According to GGA-PBEsol, Nb3Ti5 [P4/mmm] (remark: without LO-TO splitting) has a highest zone-center phonon of 232 cm-1. At the r2SCAN meta-GGA level, V6Pd2CuAu [Amm2] shows a lattice constant a of 4.268 Å, a lattice constant b of 4.272 Å, a lattice constant c of 15.17 Å, a density of 9.357 g/cm³, a mean distance to the nearest neighbour of 2.571 Å and a shortest distance from Cu to its first shell of neighbours of 2.642 Å. At the HSE06 hybrid DFT level, Be2HgCd2Se5 [R3m] shows a calculated smallest direct gap of 1.395 eV. At the GGA-PBEsol level, VWTiC3 [P3m1] (-1% biaxial strain in the (10-10) plane) shows a volume of 9.5 Å³/atom. At the optB88-vdW level, AlInAgZr [Pmmm] shows a formation energy of -0.29 eV/atom. At the BLYP level, Cd2HgMnS4 [R3m] (remark: not the ground state; doubtful: it includes the strain energy of another functional's geometry) shows a formation energy of -0.67 eV/atom. At the DFT-LDA level, Mn4Al4Si3Ge [I4mm] (remark: doubtful: it includes the strain energy of another functional's geometry) shows an energy of mixing from MnAlGe and MnAlSi in the P4/nmm structure of 4.738 meV/atom. At the r2SCAN meta-GGA level, MgAgInSn [P3m1] shows a formation energy of -0.02 eV/atom. At the HSE06 hybrid DFT level, YN2 [C2/c] (on the lattice of LaN2) shows a calculated band gap of 0.00 eV. At the PET-OMat-S (machine-learned potential) level, RhNa2 [Fm-3m] shows a lowest optical phonon at the zone centre (negative if imaginary) of 145.1 cm⁻¹. According to GFN1-xTB (tight binding), B3GaN4 [P3m1] has an electron effective mass of 1.73 m_e. According to RS-DDH, Tl2SiCl6 [Fm-3m] has a calculated band gap of 5.46 eV. At the r2SCAN meta-GGA level, TaInO4 [C2/m] shows a static dielectric constant of 11.1. According to PET-OMAD-S (machine-learned potential), CaMg2NP [P4/mmm] has an elastic constant C44 of 55.93 GPa, a Poisson's ratio (Hill average) of 0.184, a longitudinal speed of sound in a polycrystal of 7.896 km/s, a transverse speed of sound in a polycrystal of 4.914 km/s and an elastic Debye temperature of 635.2 K. According to SevenNet-0 (machine-learned potential), MgAuCsTe2 [Cmme] (-1.5% biaxial strain in the (010) plane) (remark: without LO-TO splitting) has a highest zone-center phonon of 244 cm-1. At the MACE-MPA-0 (machine-learned potential) level, K3LiS2 [P-4m2] shows a lowest optical phonon at the zone centre (negative if imaginary) of -111.2 cm⁻¹.